First-principles data

According to r2SCAN+SOC, AsSeTa in Immm, #71 has a density of states within about 0.4 eV of the Fermi energy of 0.455 states/eV per atom.
At the hybrid DFT (HSE06) level, the (3 1 1) calcium fluoride surface in Fm-3m, #225 (film thickness 6.5 Å) shows a surface energy γ of 0.88 J/m2. In the lab, CaF2 (Fm-3m) shows a surface energy of 0.45 J/m² (experimental).
According to HISS+SOC, the (10-11) surface of Ir2CuAl4 in R-3m (10.8 Å film) has a density of states within about 0.2 eV of the Fermi energy of 0.271 states/eV per atom.
At the OFR2 level, Pb substituting for Sn (next to 3 Au and 1 Sb) in Au2SbSn2 in Cmc2_1, #36 (1 of 12 replaced) shows a density of states within about 0.4 eV of the Fermi energy of 0.406 states/eV per atom.
According to DFT-PBEsol, Si substituting for Ge in Co7Ge6Ti4 in Im-3m, #229 (1 of 12 replaced) has a density of states within about 0.4 eV of the Fermi energy of 0.755 states/eV per atom.
According to rVV10, a sheet of MoVSeTe3 in C2/m (2 layers) has a mean nearest-neighbour (NN) spacing of 2.619 angstrom, a vertical height h between the lowest and highest atoms of 10.49 angstrom and a mean layer spacing of 6.762 angstrom.
At the HISS level, the (10-10) surface of CuAuO2 in P63/mmc (5.2 Å film) shows a maximum local spin moment of 0.522 μ_B.
According to DFT (r2SCAN), the (0 0 1) BaPdZn2 surface in Cmcm, #63 (film thickness 7.6 Å) has a density of states within about 0.2 eV of the Fermi energy of 0.425 states/eV per atom.
At the DFT (r2SCAN) level, N5Zr6 in C2/m, #12 shows an average volume per atom of 13.2 Å³ per atom.
At the hybrid DFT (HSE06) level, a (100) film of AlNiRhY2 (~8 Å thick, indexed on the ordered crystal's axes, outermost Al replaced by Zn) (remark: doubtful: this k-mesh is coarse for a metal) shows a WF of 3.42 eV.
At the DFT-PBEsol level, O substituting for B in B27-titanium monoboride (1 of 16 replaced) shows an energy of substitution of -1.47 eV.
At the DFT-PBEsol level, a neutral Ni vacancy (next to 10 Ni and 2 Sn) in Ni5Sn in R32 (24-atom cell) (remark: doubtful) shows a total magnetic moment per cell of 1.833 μ_B.
At the optPBE-vdW level, the (0 1 0) aluminum oxide surface in C2/c, #15 (film thickness 11.5 Å) shows an E_vac − E_VBM of 7.27 eV.
According to DFT (r2SCAN), a (100) film of Al2HfTi2 (roughly 7 angstroms thick, using the ordered phase's crystallographic axes) has a density of states within about 0.2 eV of the Fermi energy of 1.054 states/eV per atom.
At the TASK level, N substituting for O in AgO2Rb in Pmmm, #47 (1 of 16 replaced) shows a total magnetic moment per cell of 0.999 μ_B and a maximum local spin moment of 0.850 μ_B.
According to r2SCAN+rVV10, the (0 0 1) AsPd2Se surface in P2_1/c, #14 (film thickness 11.4 Å) (remark: doubtful: it includes the strain energy of another functional's geometry) has a surface energy γ of 1.07 J/m2.